{"compound": "CH2CHCH2 adsorbed on Ni/Si-terminated NiSi(010) (axes b < a < c)", "method": "RPBE//rev-vdW-DF2", "remark": "the same calculation in rev-vdW-DF2 missed its lab check", "formation energy w.r.t. CH4(g) + H2(g) [eV]": 2.73}